{"compound": "monoclinic gallium oxide", "system": "Mn atom occupying a Ga lattice site (Mn_Ga), Ga octahedral site, q=+1, 3 unpaired spins", "method": "DFT-r2SCAN", "displacement of Mn from the lattice site [Å]": 0.05}